DFT-r2SCAN run on amorphous Ga-Zn oxide (Ga:Zn = 1:5), O atom (neighbours Zn at 1.95 Å (which has 4 O), Zn at 1.97 Å (4 O), Zn at 1.98 Å (4 O), Zn at 1.99 Å (4 O)), defect-free, quenched sample 4 (remark: not checked against measurements; a learned potential made the glass) finished: initial-state oxygen 1s core-electron binding energy minus its mean value in the film without defects = 0.00 eV
DFT-r2SCAN run on substitutional Co on the Sc sublattice at the Σ3 (112)[1-10] symmetric tilt boundary in L12 Al3Sc, boundary loaded with 0.61 solute atoms per nm² (remark: not checked against measurements) finished: segregation energy at the most favourable site relative to the corresponding bulk Al3Sc site, negative if bound = -1.28 eV
PW6B95-D3(BJ)//ωB97X-D3(BJ) run on protonolysis channel of the gas-phase RuF5 + (CH3)3CNH2 reaction leading to Ru((CH3)3CNH)F4 + HF (remark: the same calculation in ωB97M-V missed its lab check on activation energies) finished: transition-state enthalpy relative to the free reactants at 298 K for the quartet pathway = -98.6 kJ/mol
DFT-HSE06 run on an O vacancy with added 2 H near the interface of Al2O3 on Al0.25Ga0.75N(0001), 0.8 Å into the amorphous Al2O3 from interface 1, the Ga face, (0001), of Al0.25Ga0.75N against Al2O3 (remark: one site in one model; not checked against measurements) finished: binding energy (positive if bound) relative to 2 separate atoms of interstitial H 4.8 Å into the amorphous Al2O3 (Fermi level at the CBM of Al0.25Ga0.75N) = 0.23 eV
LAK with a full core hole on r2SCAN geometries run on amorphous In-Ga oxide (In:Ga = 1:2), O atom (neighbours Ga at 1.86 Å (which has 4 O), Ga at 1.89 Å (5 O), In at 2.10 Å (5 O); 2.72 Å from the defect) at an O vacancy (charge 0; the missing O was bonded to 2 Ga; nearest metals Ga at 1.6 Å, Ga at 1.7 Å, Ga at 2.6 Å, In at 3.3 Å and In at 3.5 Å) (remark: such values missed their lab check; a learned potential made the glass) finished: shift in the O K-edge absorption threshold with respect to the same atom without the defect = -0.05 eV, O K-edge absorption centroid shift relative to the same atom without the defect = 0.25 eV
DFT (LDA) run on zinc blende ZnO with Ti on 4.17% of the cation sites and compensating vacancies on 4.17% of the cation sites, stress-free, one quasi-random Zn44Ti2O48 cell (remark: not checked against measurements) finished: energy relative to the wurtzite phase = 15.0 meV per formula unit
r2SCAN+rVV10 run on F-terminated Si0.5Ge0.5(100)-(2×1) with one F per dimer atom, etch step H(g) → H (on the site's neighbour Si), with the surface's Ge-Si parted (the first reaction of H• near the Si-Si back bond of (*GeF)(*Si)2SiF), near the site: one Si that starts bonded to Si at 2.35, Ge at 2.40, Ge at 2.40 and Ge at 2.40 Å, 1.22 nm² cell (remark: its k-points omit Γ, so the gap may be too wide; one random arrangement of the alloy) finished: E_HOMO − E_vac of the slab before reaction = -7.05 eV, vacuum-aligned LUMO level of the starting slab = -5.64 eV
rev-vdW-DF2//r2SCAN+rVV10 run on fluorinated (110) surface of rutile SnO2 bearing 9.3 F atoms per nm², reaction Sn(N2H4)2* + 4 F* → Sn vacancy + SnF4(N2H4)2(g) at a top Sn atom (originally bonded to 5 O and 1 F), surface area of 1.29 nm² per cell (remark: not checked against measurements; a state may be metastable; sensitive to the slab's thickness) finished: etch product desorption energy = 3.41 eV
DFT-PBEsol run on wurtzite AlN with Zn on 16.7% of the cation sites and Si on 16.7% of the cation sites, (0001) film at +3% biaxial strain, one quasi-random Al32Zn8Si8N48 cell, uniform polarization reversal through the layered hexagonal structure (remark: not checked against measurements) finished: energy barrier for polarization reversal = 283.6 meV per formula unit, energy of the polarization-reversed state with respect to the starting state, for a fixed dopant arrangement = -0.2 meV per formula unit, spontaneous polarisation along c, taken as half the switched charge = 124.0 μC cm⁻²
DFT-r2SCAN run on InGaZnO4 (R3m) with W on 6.25% of the Ga sites (7.7×10²⁰ cm⁻³), crystal with Ga and Zn in separate layers, periodic array of neutral dopants, at the undoped r2SCAN lattice, a competing form, site symmetry m (remark: not checked against measurements) finished: relative energy ΔE with respect to the lowest-energy configuration of site symmetry 3m = 0.04 eV, average W nearest-neighbor distance = 1.980 Å, minimum nearest-neighbour distance of W = 1.843 Å, length of the longest bond between tungsten and its nearest neighbours = 2.025 Å, distance of W from the ideal lattice position = 0.28 Å, total spin moment per impurity = 1.89 Bohr magnetons
B3LYP-D4/C-PCM run on second transition state in the aqueous oxidation of the Si-H bond of SiH(GeH3)2-H (a cluster model of SiGe) by ClO⁻, 3 further explicit waters, etchant at 1 mol/L, multistep oxidation; at this point: H-O forms, Si-H breaks and O-Cl breaks finished: Si–H(leaving group) distance = 1.569 Å, magnitude of the imaginary frequency ν‡ = 475 cm⁻¹
HSE06-D3(BJ)//r2SCAN+rVV10 run on clean GaAs(001) with the c(4×4)β reconstruction, reaction AsH2C(CH3)3(g) → AsHC(CH3)3* + H* (dissociative adsorption) at the two atoms of one dimer (bare As and bare As), central dimer of the block, 1.28 nm² surface cell (remark: not checked against measurements) finished: adsorption energy before reaction (negative if bound) = -0.72 eV, reaction energy ΔE, separated reactants → product, at the most favorable site found = -0.96 eV
DFT-HSE06 run on beta-Ga2O3 (space group C2/m), Re_{Ga} defect, on Ga bonded to 6 O at 2.00 Å on average, magnetization 1 μB per cell at charge +3 and 2 μB per cell at charge +2 (remark: the host also self-traps holes; such energies were too low in their lab check) finished: classical (Franck-Condon) emission energy for radiative hole capture at charge +2 = 0.13 eV, E_abs for hole photoemission to the valence band from q = +3 (vertical) = 2.13 eV
DFT-PBEsol run on hydroxylated α-Al2O3(0001), with 15.3 bridging OH per nm², band of the O-H stretch of OH bonded to two Al (the higher in wavenumber of 2 such; 3 modes per cell) at the reacting site before the step Ru(chd)(CO)3 → Ru(chd)(CO)2* + CO (chd = 1,3-cyclohexadiene), 1.4 nm² cell (remark: such values missed their lab check in r2SCAN+rVV10) finished: intensity-weighted centroid of the harmonic frequencies = 3757 cm⁻¹
DFT-r2SCAN run on amorphous In-Zn mixed oxide with a molar In-to-Zn ratio of 1:5, Zn atom (bonded to 4 O; 2.40 Å from the defect) at interstitial H (charge -1; as a hydroxyl; nearest metals Zn at 2.4 Å, Zn at 2.4 Å, Zn at 2.4 Å, Zn at 2.6 Å and Zn at 2.7 Å) (remark: not checked against measurements; a learned potential made the glass; metals trap two of the electrons, and in HSE06 such forms are almost never as stable as charge +1; includes a lasting rearrangement of the glass; without the cell's charged background, about 0.2 eV higher per unit of positive charge; with the core hole its sign may differ) finished: initial-state zinc 1s core-electron binding energy minus its mean value in the film without defects = 0.10 eV, initial-state zinc 1s core-electron binding energy minus that of the same atom without the defect = 0.26 eV
ωB97M-V//ωB97X-D3(BJ) run on gaseous V(NtBu)Cl3, name: (tert-butylimido)trichlorovanadium finished: Cl 3p component of the MO emptied upon vertical ionization = 37 %, N 2p component of the MO emptied upon vertical ionization = 35 %, V 3d component of the MO emptied upon vertical ionization = 14 %, C 2p component of the MO emptied upon vertical ionization = 11 %, r.m.s. radius of the orbital that loses an electron on vertical ionisation = 2.1 Å
rev-vdW-DF2 run on bond scission in CCHC* to give CHC* and a carbon adatom on Rh(111) with a pre-existing carbon adlayer of 4.0 atoms per nm², in-plane cell area 1.01 nm² (remark: not checked against measurements; the layer rearranges into a higher form than its reference, and a lower one may exist) finished: ΔE_rxn (species adsorbed separately) = 0.57 eV
optB88-vdW//rev-vdW-DF2 run on CH4 adsorbed on Si-terminated IrSi(011) (axes b < a < c) precovered with 8.9 CH3 per nm², in-plane cell area 1.57 nm² (remark: the same calculation in rev-vdW-DF2 missed its lab check on clean surfaces; the layer rearranges into a lower form than its reference) finished: E_ads (negative if bound) = -0.18 eV, shift in adsorption energy vs. the clean surface (positive if weaker) = 0.01 eV
rev-vdW-DF2 on r2SCAN+rVV10 geometries run on one Br atom on free-standing monolayer 1H-MoS2 with one S vacancy in the upper face (remark: r2SCAN+rVV10 missed the one such barrier measured; bonds of the sheet break open; the atom probably desorbs more easily than it passes; partly strain, at r2SCAN+rVV10's lattice constant) finished: barrier to pass through the sheet from where it lands, from above = 7.74 eV, activation energy for crossing the sheet upward from its landing site = 6.01 eV
LC-ωPBE-D3(BJ)/SMD//B3LYP-D4 run on aqueous cleavage of the Si-Ge bond of SiH2-Ge on an edge of a ten-atom cage cut from silicon and capped with H, as on a (100) face, with Si elsewhere (a cluster model of SiGe) by F⁻, 3 additional explicit H₂O, etchant at 1 mol L⁻¹, associative reaction path (remark: this method missed its lab check; ωB97M-V's barriers for Ge and SiGe are far above those from measured etch rates) finished: Gibbs free energy barrier at 25 °C (largest rise from the reactants or any preceding minimum) = 107.7 kJ/mol, log₁₀(k_TST/s⁻¹) per bond (25 °C, [etchant] = 1 M) = -6.1
DFT-r2SCAN run on cubic Y2O3, (V_{O}–Ge_{Y}) defect complex, charge state -3, at the Y site coordinated by 6 O at 2.25–2.33 Å finished: Bader atomic charge at a single O site (distance to defect centre: 2.3 Å) = -1.38 e, Bader atomic charge at a single Y site (distance to defect centre: 2.9 Å) = 2.13 e, 2-atom average of the Y net atomic charge (Bader) at 3.0 Å from the defect center = 2.07 e, Bader atomic charge at a single O site (distance to defect centre: 3.1 Å) = -1.45 e, Bader atomic charge at a single O site (distance to defect centre: 3.3 Å) = -1.43 e, Bader atomic charge at a single O site (distance to defect centre: 3.4 Å) = -1.43 e
DFT-r2SCAN run on AlN (space group P63mc) with 1.39% O occupancy of the N sites (6.7×10²⁰ O atoms per cm³), neutral dopants on a regular lattice, r2SCAN cell of the dopant-free crystal, SOC off (remark: the same calculation in HSE06 missed its lab check) finished: electron optical mass parallel to c for the rigid-band host at equal carrier concentration = 0.439 m₀, optical effective mass for E ⊥ c (pure host, rigid bands, equal electron count) = 0.458 m₀
harmonic transition-state theory on rev-vdW-DF2 run on the reaction cyclo[CH(Si)CHCHCHCH]* → (Cp)* + Si* on Si-terminated HfSi(210) (axes b < c < a) (remark: this method missed its lab check on barriers; the barrier may be too low, as DFT didn't follow the whole path) finished: lg(k_fwd/s⁻¹) at 200 °C = 10.6, lg(k_fwd/s⁻¹) at 300 °C = 11.0, lg(k_fwd/s⁻¹) at 400 °C = 11.4, log10 of the reverse reaction rate per site in s⁻¹ at unit coverages and 300 °C = 3.5
r2SCAN+rVV10 run on shorted capacitor of tetragonal (P42/nmc) Hf0.5Zr0.5O2 (100) between O-ended RuO2(100) electrodes, 8 cation planes thick, ordered alloy, clamped to the polar phase's lattice, pseudocubic indices, fourfold axis in the plane along the polar phase's long axis, rutile RuO2 strained to fit the film, abrupt single-domain model, at the narrower of its two interfaces (remark: not checked against measurements; an electrode reconstructed; the film reconstructed here) finished: areal density of Hf(film)–Ru(electrode) contacts = 7.6 per nm², length of the shortest contact between hafnium in the film and ruthenium in the electrode = 2.94 Å, ⟨d⟩ of Hf(film)–Ru(electrode) contacts = 3.34 Å
r2SCAN molecular dynamics run on clean Fe(100) surface, recoil ejection of Fe from the surface, outermost Fe atom (9 Fe–Fe bonds to the surface) given a recoil energy of 5.865 eV along the outward normal, 0.65 nm² cell, 0 K, single trajectory finished: upward displacement of the Fe atom at 137.11 fs = 3.57 Å, upward displacement of the Fe atom at 170.74 fs = 4.01 Å
harmonic transition-state theory on optB88-vdW//rev-vdW-DF2 run on reaction Rh(CH2CHCH2)(CO)2* → Rh(CH2CHCH2)(CO)* + CO* on Si-terminated MnP-type RhSi(011) (axes b < a < c) precovered with 3.8 N(CH3)2 per nm², in-plane cell area 1.58 nm² (remark: the same calculation in rev-vdW-DF2 missed its lab check on clean surfaces' barriers; may be too fast, as any rise to the separated fragments isn't counted) finished: lg(k_fwd/s⁻¹) at 200 °C = 4.6, lg(k_fwd/s⁻¹) at 300 °C = 6.1, lg(k_fwd/s⁻¹) at 400 °C = 7.1, log10(sr) at 300 °C, with sr the reactive sticking coefficient without blocking by the layer = 0.0
DFT (LDA) run on monoclinic (P21/c) ZrO2 with Sn on 6.25% of the cation sites, clamped to the polar phase's (001) plane at -2% biaxial strain, in its own lowest orientation, one quasi-random Zr30Sn2O64 cell (remark: not checked against measurements) finished: min(apc, bpc, cpc) = 4.914 Å, length of the middle pseudocubic axis = 5.112 Å, pseudocubic long-axis length = 5.323 Å
DFT-PBEsol run on polar orthorhombic (Pca21) Hf0.75Zr0.25O2 with Ge on 6.25% of the cation sites, zero stress, single Hf23Zr7Ge2O64 SQS cell, homogeneous polarization switching with polar and spacer layers interchanged (remark: the same calculation in r2SCAN+rVV10 missed its lab check; another path to the same state is lower; real films switch at far lower fields) finished: forward intrinsic coercive field (maximum-slope estimate from the switching path) = 10.3 MV/cm, backward-switching intrinsic Ec, from the steepest gradient of the energy–polarization path = 10.8 MV/cm
r2SCAN with HSE06 band edges run on Ta3N5 (space group Cmcm), Er on Ta's site, on the 4c site with 6 N neighbours at a mean 2.08 Å, with chemical potentials relative to the elements of -3.47 eV for Er and -1.68 eV for Ta (remark: a lower state may be missing; the guest's 4f shell is frozen; not checked against measurements) finished: formation energy (charge 0, Fermi level at VBM) = 3.86 eV, formation energy (charge -2, Fermi level at VBM) = 5.08 eV, defect formation energy at mid-gap = 2.81 eV
DFT-HSE06 run on wurtzite zinc oxide, Tc on the Zn site, charge +1, spin 2, about Cs symmetry, nucleus: Zn with 4 O at 1.95 to 1.96 Å, 3.41 Å from the atom with the most spin, mean of 2 alike (remark: the isotropic part lacks core polarization) finished: isotropic hyperfine coupling constant of ⁶⁷Zn = 2.82 MHz, Zn-67 anisotropic HFCC A_dip (A∥ = A_iso + 2A_dip) = 0.24 MHz
B3LYP-D4/C-PCM with no outer waters run on Sn(C3H3O4)(H2O)3⁺ (aq), distorted seesaw, singlet, ligand bound by 1 carboxyl O, protonated at carboxyl O; ligand, in any protonation state: malonate finished: harmonic frequency of the highest-energy normal mode = 3823 cm⁻¹
RPBE//r2SCAN+rVV10 run on WO3(001) (monoclinic, initially bare) after O → S substitution at 2.8 nm⁻², reaction O(surface) + H2S(g) → S(surface) + H2O(g), surface area of 1.08 nm² per cell (remark: not checked against measurements) finished: avg. reaction energy, zero to current coverage = 0.20 eV, avg. reaction energy, initial coverage 1.8 nm⁻², final coverage as stated = 0.20 eV